| Formula | Symmetry | Case | Functional | Remark | ΔE<sub>f</sub> [eV/atom] | lab value |
|---|---|---|---|---|---|---|
| CsRbH2Te2 | Pm | 1 + 1 superlattice | SevenNet-0 (machine-learned potential) | - | -0.53 | - |
| MoS<sub>2</sub> | R-3m, No. 166 | - | r²SCAN-L | doubtful: it includes the strain energy of another functional's geometry | -0.71 | MoS2 (P63/mmc): formation enthalpy = -275.4 kJ/mol (298 K) |
| AuPO<sub>2</sub> | Pm, No. 6 | - | RPA@r²SCAN | - | -1.13 | - |
| Sc<sub>4</sub>As<sub>2</sub>BiSb | R-3m, No. 166 | 1 + 1 superlattice | vdW-DF3-opt2 | doubtful: it includes the strain energy of another functional's geometry | -1.14 | - |
| MnVFeSi | F-43m, No. 216 | 1 + 1 superlattice | SevenNet-0 (machine-learned potential) | not the ground state | -0.34 | - |
| MnPd4Ni3 | I4/mmm | - | PBEsol | - | -0.04 | - |
| CeCoGeH | P4/nmm, No. 129 | - | SOGGA11 | - | -0.53 | - |
| Hf2HgN | P63/mmc | - | OFR2 | - | -1.14 | - |
| BiInAsP | R3m, No. 160 | 2 + 2 superlattice | PBEsol | - | 0.08 | - |
| Pd5Pt5Ru2 | Pmma | 2 + 2 superlattice | SevenNet-0 (machine-learned potential) | - | 0.08 | - |
| Zr<sub>2</sub>InGa | Cmmm, No. 65 | - | r²SCAN+rVV10 | doubtful: it includes the strain energy of another functional's geometry | -0.48 | - |
| Sr<sub>3</sub>Ca<sub>3</sub>Sn<sub>2</sub>O | P3m1, No. 156 | 1 + 1 superlattice | r2SCAN | - | -1.13 | - |
| LiRuNiGa | F-43m, No. 216 | - | vdW-DF2 | doubtful: it includes the strain energy of another functional's geometry | -0.08 | - |
| TaNbS<sub>4</sub> | P-3m1, No. 164 | 4 + 4 superlattice | LDA | doubtful: it includes the strain energy of another functional's geometry | -1.20 | - |
| LiCu<sub>2</sub>Pd<sub>2</sub>In | P-4m2, No. 115 | 2 + 2 superlattice | r2SCAN | - | -0.23 | - |
| Pb<sub>3</sub>SnS<sub>2</sub>Te<sub>2</sub> | Cm, No. 8 | - | MACE-MPA-0 (machine-learned potential) | - | -0.43 | - |
| Ag<sub>2</sub>AlFeCl<sub>6</sub>I<sub>2</sub> | P1, No. 1 | 2 + 2 superlattice | r2SCAN | - | -1.04 | - |
| ReMoB2 | I-4m2 | 1 + 1 superlattice | AM05 | doubtful: it includes the strain energy of another functional's geometry | -0.36 | - |
| Y<sub>2</sub>ScGaC | P4/mmm, No. 123 | - | OFR2 | doubtful: it includes the strain energy of another functional's geometry | -0.65 | - |
| LiBa<sub>2</sub>CuO<sub>4</sub> | P4/mmm, No. 123 | - | r2SCAN | - | -2.06 | - |
| ZrRu<sub>2</sub>Si<sub>2</sub> | I4/mmm, No. 139 | - | rMS-RPBEl | doubtful: it includes the strain energy of another functional's geometry | -0.79 | - |
| MnRhZn<sub>2</sub> | P4/mmm, No. 123 | - | HSE06 | doubtful: it includes the strain energy of another functional's geometry | -0.38 | - |
| Ti<sub>2</sub>Tc<sub>2</sub>NiPdAl<sub>2</sub> | P-4m2, No. 115 | 2 + 2 superlattice | r2SCAN | - | -0.66 | - |
| Y<sub>2</sub>CSe | R3m, No. 160 | - | HSE06 | - | -1.32 | - |
| BGe2As | I-42d | - | r2SCAN | - | 0.03 | - |
| cubic perovskite YAlO<sub>3</sub> | - | - | LDA | - | -3.63 | YAlO3 (perovskite, Pnma): formation enthalpy = -1813.4 kJ/mol, or -3.7589 eV/atom (298 K) |
| MgPtGa | P63/mmc | - | PBEsol | - | -0.68 | - |
| YRuPd | Imma, No. 74 | - | r2SCAN | doubtful: it includes the strain energy of another functional's geometry | -0.53 | - |
| Ir<sub>2</sub>Si | Pnma, No. 62 | - | PET-OMat-S (machine-learned potential) | - | -0.47 | - |
| Hf2As | I4/mmm | - | r2SCAN | - | -0.79 | - |
| La<sub>2</sub>NiPtGe<sub>4</sub> | Amm2, No. 38 | 1 + 1 superlattice | mBEEF | doubtful: it includes the strain energy of another functional's geometry | -0.94 | - |
| FeCo<sub>4</sub>Pd<sub>3</sub> | I4/mmm, No. 139 | - | MACE-MPA-0 (machine-learned potential) | - | 0.07 | - |